Calculated properties

* CH2CHCHCHO* + O* → CH2CHCHCO* + OH* step on the (211) surface of Rh: rev-vdW-DF2 d(C–H) at the transition state for the bond being cleaved 1.54 angstrom, H-O bond length in the transition state (forming bond) 1.12 angstrom, magnitude of the TS imaginary frequency with the slab atoms held fixed 844 1/cm, net QTAIM charge on the adsorbate in the transition state -0.97 e, E_ZPE(TS) − E_ZPE(IS) -0.17 eV
* the reaction cyclo[C(CH2CH3)CCHCHCH]* → cyclo[C(CHCH3)CCHCHCH]* + H* on Ru(10-15): rev-vdW-DF2 d(C–H) at the transition state for the bond being cleaved 1.55 angstrom, magnitude of the TS imaginary frequency with the slab atoms held fixed 869 1/cm, net QTAIM charge on the adsorbate in the transition state -0.80 e, E_ZPE(TS) − E_ZPE(IS) -0.14 eV
* the reaction Ir(MeCp)(chd)* → Ir(cyclo[C(CH2)CHCHCHCH])(chd)* + H* on Ir(111) precovered with 5.6 NH per nm², 1.61 nm² cell, chd: 1,3-cyclohexadiene: rev-vdW-DF2 (remark: the layer has a lower arrangement that the search missed; the barrier may be too high, as the path starts above the reactants' lowest state; the search may have missed a lower arrangement of the layer) d(C–H) at the transition state for the bond being cleaved 1.44 angstrom, magnitude of the TS imaginary frequency with the slab atoms held fixed 871 1/cm, net QTAIM charge on the adsorbate in the transition state -0.01 e, E_ZPE(TS) − E_ZPE(IS) -0.15 eV
* *CH2CH → *CH2C + *H over Mo(111): rev-vdW-DF2 d(C–H) at the transition state for the bond being cleaved 1.40 angstrom, magnitude of the TS imaginary frequency with the slab atoms held fixed 654 1/cm, net QTAIM charge on the adsorbate in the transition state -1.15 e, E_ZPE(TS) − E_ZPE(IS) -0.14 eV